Computed values

Ga2BiSbS4 (P2) was studied in r2SCAN, where its avg. distance from Bi to its 2 NNs equals 2.771 angstrom and its avg. distance from Sb to its 2 NNs equals 2.726 angstrom.